Crystal	Symmetry	Case	Method	Remark	Result
tetragonal ZrTi3N4	I4/mmm, tetragonal	(100) facet, 6.5 Å thick	HSE	-	work function 2.46 eV
trigonal SrCuO6I	P312, trigonal	I_i^{0}, 27-site supercell	r2SCAN+D3(BJ)-ATM	-	net spin magnetic moment per cell 3 μB; maximum site-projected spin moment 0.682 μB
Cs2NaVO4	P21/m	neutral Cs-on-Na antisite, 32-atom cell, from the pure elements	r2SCAN+D3(BJ)-ATM	doubtful: it includes the strain energy of another functional's geometry	defect formation energy 0.86 eV
cubic NbCr	Pm-3m, cubic	(110) facet, 10.8 Å thick	WC	-	density of states within about 0.2 eV of the Fermi energy 1.144 states/eV per atom
orthorhombic Ag6InAu	Pmm2, orthorhombic	-	HSE	-	density of states within about 0.4 eV of the Fermi energy 0.241 states/eV per atom
monoclinic Li2CuRhO4	P2/m, monoclinic	V_Rh^{0}, 32-site supercell	r²SCAN	doubtful: the cells may be in different spin or electronic states, so their differences needn't come from the stated change	density of states within about 0.4 eV of the Fermi energy 0.251 states/eV per atom; degree of spin polarisation around E_F -63.65 %
trigonal TiMo3Se2Te6	P3m1, trigonal	Sb_Mo (site 2 of 3), 16.7% Sb doping	r2SCAN+rVV10	-	unit-cell parameter a 3.559 Å; c-axis lattice parameter 27.89 Å; mean dopant–neighbour distance over the 6 closest atoms 3.014 Å; volumetric strain based on volume per atom 2.269 %
In3P2As	Pm	Sb substituting for P (site 3 of 4), 12.5% Sb	r²SCAN	-	unit-cell parameter a 7.382 Å; b lattice parameter 4.263 Å; c-axis lattice parameter 10.44 Å; mean dopant–neighbour distance over the 4 closest atoms 2.748 Å; volumetric strain based on volume per atom 2.800 %
trigonal AuAg4In	P3m1, trigonal	(11-20) facet, 8.9 Å thick	LDA	doubtful	density of states within about 0.2 eV of the Fermi energy 0.358 states/eV per atom
MnBiSe2Br	-	slab model of the (001) surface, with a thickness of about 13 Å	HSE12	not the ground state	maximum site-projected spin moment 4.577 μB
tetragonal MnSn4Te5	I4, tetragonal	(110) facet, 20.7 Å thick	r²SCAN	not the ground state	magnetic moment 0.50 μB/atom
orthorhombic Cs2LiBi	Cmcm, orthorhombic	V_Bi^{0}, 32-atom host supercell, chemical potentials taken from the elemental phases	LDA	doubtful: it includes the strain energy of another functional's geometry	defect formation energy 3.08 eV